Calculated properties

Within r2SCAN+rVV10, the cubic PbS(100)/orthorhombic GaO2H(100) interface is found to have an interface separation energy of 0.34 J m-2, a smallest cross-interface atomic separation of 3.05 Å and a potential step due to the interface dipole of 0.02 eV.